Simulation summary

According to DFT (PBEsol), a (1 1 0)-oriented surface of FeNiB (iron nickel boride) (Fmmm) (5.3 Å thin film) has a N(E) within ~0.2 eV of EF of 0.766 states/eV per atom, a spin polarization P close to the Fermi level of -35.37 % and a maximum local spin moment of 2.714 Bohr magnetons. According to DFT (PBE), a (010) film of Ga (about 12 Å thick, with Hg for the outermost Ga) has a N(E) within ~0.2 eV of EF of 0.549 states/eV per atom. According to DFT (PBE), a (001) surface slab of TiRuGe (titanium ruthenium germanide) (ca. 12 Å thick, in the ordered crystal's own setting, outermost Ti sites occupied by Ta) has a N(E) within ~0.2 eV of EF of 0.601 states/eV per atom. According to DFT (PBEsol), a (11-20) surface slab of CoPdNi intermetallic (thickness ~8 Å, In replacing the outermost Pd atoms) has a N(E) within ~0.2 eV of EF of 1.239 states/eV per atom, a spin polarization P close to the Fermi level of -65.39 % and a maximum local spin moment of 1.847 Bohr magnetons. According to DFT (PBE), NbTaAsP(0 1 0) (Imm2) (3.4 Å thin film) has a N(E) within ~0.2 eV of EF of 0.605 states/eV per atom. According to DFT (PBE), WMo2 intermetallic (Cmmm) has a N(E) within ~0.2 eV of EF of 0.550 states/eV per atom. According to DFT-LDA, the (10-11) surface of α-MoB2 (P6/mmm) (6.1 Å film) has a N(E) within ~0.2 eV of EF of 0.399 states/eV per atom. According to DFT (PBEsol), FeCo2 (Cmcm) has a N(E) within ~0.2 eV of EF of 1.135 states/eV per atom, a spin polarization P close to the Fermi level of -37.99 % and a maximum local spin moment of 2.370 Bohr magnetons. According to DFT (PBE), a (1 0 0)-oriented surface of LaCuAl3 intermetallic (I4mm) (8.6 Å thin film) has a N(E) within ~0.2 eV of EF of 0.631 states/eV per atom. According to DFT (PBEsol), FeB-type HfSi has a N(E) within ~0.2 eV of EF of 0.216 states/eV per atom. At the DFT-LDA level, 3R-NbSe2 shows a N(E) within ~0.2 eV of EF of 0.893 states/eV per atom and a mean Fermi speed of 2.567 10⁵ m/s. At the DFT (PBEsol) level, a (0 1 0)-oriented surface of Ta4WC5 (tantalum tungsten carbide) (Immm) (8.8 Å thin film) shows a N(E) within ~0.2 eV of EF of 0.479 states/eV per atom. At the DFT (PBE) level, CrMoSiGe(0 0 1) (P2_1) (4.8 Å thin film) (remark: doubtful) shows a N(E) within ~0.2 eV of EF of 0.753 states/eV per atom. According to DFT (PBE), PbCdTe2 (lead cadmium telluride) (R-3m) (remark: doubtful) has a N(E) within ~0.2 eV of EF of 0.096 states/eV per atom. According to vdW-DF-cx, a (0 0 1)-oriented surface of Ru2Ir intermetallic (C2/m) (12.5 Å thin film) has a N(E) within ~0.2 eV of EF of 1.075 states/eV per atom. According to DFT (PBE), a (10-10) film of Pd (about 9 Å thick, with Pt for the outermost Pd) has a N(E) within ~0.2 eV of EF of 1.494 states/eV per atom. At the DFT-LDA level, the (10-10) surface of Nb2CN (R-3m) (5.4 Å film) shows a N(E) within ~0.2 eV of EF of 0.476 states/eV per atom. According to DFT (PBE), a (1 1 0)-oriented surface of NaYAgIn intermetallic (P4mm) (5.1 Å thin film) (remark: doubtful) has a N(E) within ~0.2 eV of EF of 0.425 states/eV per atom. At the DFT (PBEsol) level, a (10-10)-oriented surface of Ta2WN3 (tantalum tungsten nitride) (P-62m) (8.9 Å thin film) shows a N(E) within ~0.2 eV of EF of 0.441 states/eV per atom. According to BLYP, δ′-Ti2N (I4_1/amd) has a N(E) within ~0.2 eV of EF of 0.476 states/eV per atom. At the DFT (PBE) level, CrSi (P213) shows a N(E) within ~0.2 eV of EF of 1.048 states/eV per atom. According to DFT-LDA, a (1 0 0)-oriented surface of CoGa3 intermetallic (P4_2/mnm) (9.4 Å thin film) has a N(E) within ~0.2 eV of EF of 0.562 states/eV per atom. At the DFT (PBEsol) level, a (001) surface slab of CrP (chromium phosphide) (roughly 9 angstroms thick) (remark: doubtful) shows a N(E) within ~0.2 eV of EF of 1.183 states/eV per atom. At the rVV10 level, zinc blende BiIn (remark: doubtful) shows a N(E) within ~0.2 eV of EF of 0.112 states/eV per atom.